Computed values

Within DFT-r2SCAN, In6Ga2Te7S (Amm2) (at 1 GPa) is found to have a volume of 30 Å³/atom. MnFeTi2O6 (R3, #146) (at 3 GPa) was studied in DFT-r2SCAN, where its largest spin moment on one atom equals 3.966 μB. Within DFT-r2SCAN, VMoN2 (P3m1, #156) is found to have a density of states within about 0.2 eV of the Fermi level of 0.409 states/eV per atom. zinc-blende chromium(II) selenide was studied in DFT (LDA) (remark: doubtful: it includes the strain energy of another functional's geometry), where its energy relative to the NiAs type structure equals 227.9 meV/atom.